Calculated properties

Task: estimate the transition-state theory on RPBE-D3(0) on r2SCAN+rVV10 geometries result for one NH₃ molecule on unsupported monolayer h-BN containing a four-vacancy cluster (one N site and its three first neighbors) with substitutional O at its 6 edge sites (remark: not checked against measurements; rough, by a factor of ten or more; no tunnelling).
Answer: log10 of the permeation rate per pore in s⁻¹ from the gas at 1 bar and 25 °C -17.5 and log10 of the permeation rate per pore in s⁻¹ from the gas at 1 bar and 400 °C -5.2

Q: What does transition-state theory on rev-vdW-DF2 on r2SCAN+rVV10 geometries give for one Ar atom on free-standing graphene with a 21.8° tilt boundary of pentagons and heptagons (remark: not checked against measurements; bonds of the sheet break open; rough, by a factor of ten or more; no tunnelling)?
A: The log10 of the permeation rate per pore in s⁻¹ from the gas at 1 bar and 25 °C is -241.0 and the log10 of the permeation rate per pore in s⁻¹ from the gas at 1 bar and 400 °C is -103.6.

Task: estimate the transition-state theory on RPBE-D3(0) on r2SCAN+rVV10 geometries result for one Cl atom on free-standing monolayer h-BN with a divacancy (remark: not checked against measurements; bonds of the sheet break open; only between two bound sites, not for getting free; leaving the opening costs more; rough, by a factor of ten or more; no tunnelling).
Answer: log10 of the hopping rate in 1/s over the barrier through the sheet, from the landing position at 25 °C -4.7 and log10 of the hopping rate in 1/s over the barrier through the sheet, from the landing position at 400 °C 4.9

Q: What does transition-state theory on HSE06-D3(BJ) on r2SCAN+rVV10 geometries give for one CO molecule on free-standing graphene with a single-ring six-atom vacancy cluster edged by 6 C-H groups (one H per rim carbon) (remark: not checked against measurements; rough, by a factor of ten or more; no tunnelling)?
A: The log10 of the permeation rate per pore in s⁻¹ from the gas at 1 bar and 25 °C is -26.7 and the log10 of the permeation rate per pore in s⁻¹ from the gas at 1 bar and 400 °C is -9.1.

Q: What does transition-state theory on r2SCAN+rVV10 give for a single HCl molecule interacting with a perfect freestanding hexagonal SiO₂ bilayer (remark: not checked against measurements; rough, by a factor of ten or more; no tunnelling)?
A: The log10 of the permeation rate per pore in s⁻¹ from the gas at 1 bar and 25 °C is -19.0, the log10 of the pre-exponential factor in s⁻¹ for permeation per pore from the gas at 1 bar and 25 °C is 3.9, the log10 of the permeation rate per pore in s⁻¹ from the gas at 1 bar and 400 °C is -5.6 and the log10 of the pre-exponential factor in s⁻¹ for permeation per pore from the gas at 1 bar and 400 °C is 4.5.

Q: What does transition-state theory on HSE06-D3(BJ) on r2SCAN+rVV10 geometries give for one Ne atom on free-standing monolayer h-BN with a six-atom hole (one ring) whose 6 rim atoms each carry one H (remark: not checked against measurements; rough, by a factor of ten or more; no tunnelling)?
A: The log10 of the permeation rate per pore in s⁻¹ from the gas at 1 bar and 25 °C is -8.1 and the log10 of the permeation rate per pore in s⁻¹ from the gas at 1 bar and 400 °C is 0.0.